MoSSe (space group No. 187), under 1 GPa | PBE+D3(BJ) | volume 18 Å³/atom